According to HSE06, Li_i in B-tantalum pentoxide (remark: a lower state may be missing; a less sure level; not converged with the cell's size; may be too deep; the host's gap is unsure; this method missed its lab check) has a transition level above valence band (+1/0) of 4.66 eV and a transition level below conduction band (+1/0) of 0.10 eV.